| Crystal | Symmetry | Case | Method | Remark | ⁸⁹Y isotropic hyperfine coupling constant [MHz] | A_dip(⁸⁹Y) (A∥ = A_iso + 2A_dip) [MHz] |
|---|---|---|---|---|---|---|
| cubic Y2O3 | Ia-3 | Ca on Y's site next to N on O's site, charge -1, spin 1/2, on the Y site with 6 O at a mean 2.28 Å, about C1 symmetry, nucleus: Y with 5 O at 2.25 to 2.37 Å and 1 N at 2.30 Å, 2.3 Å from the atom with the most spin | PBEsol on HSE06 geometries | the isotropic part lacks core polarization | 6.82 | -0.37 |